HSE06 run on BaY2Si2O7F2 in P-1 finished: theoretical smallest direct gap = 6.93 eV